Calculated properties

cubic MnBe (space group #221) by DFT (r2SCAN) -> density 5.24 g/cm³, energy above competing phases 40 meV/atom, cohesive energy 3.65 eV/atom, states at Fermi level 0.31 per eV per atom
tetragonal Sr2MoOS3 (space group #123) by DFT (r2SCAN) -> density 4.33 g/cm³, energy above competing phases 291 meV/atom, cohesive energy 4.79 eV/atom, states at Fermi level 0.28 per eV per atom
tetragonal SrLaFeTiSiN3 (space group #129) by DFT (r2SCAN) -> energy above competing phases 15 meV/atom, states at Fermi level 0.16 per eV per atom
trigonal Co3Pt2O7 (space group #143) by DFT (r2SCAN) (remark: the magnetic order is undecided) -> net moment 0.09 μB/atom
orthorhombic NaSrAuHgAs2 (space group #51) by r²SCAN+rVV10 -> density 7.43 g/cm³, energy above competing phases 27 meV/atom, cohesive energy 2.96 eV/atom
V3SnC (space group Pm-3m) by DFT (r2SCAN) -> net moment 0.45 μB/atom
rhombohedral BaGe(BO3)2 (space group #167) by r²SCAN+rVV10 -> volume 11.6 Å³/atom
monoclinic K5Ag6TbCu2F32 (space group #5) by hybrid DFT (HSE06) -> volume 16.6 Å³/atom